Calculated properties

Q: What does r2SCAN+rVV10 give for tungsten oxytetrachloride in #79 (under biaxial strain of +1% in the (001) plane)?
A: The strain energy is 0.358 meV/atom and the mean in-plane stress (negative in compression) is 0.241 GPa.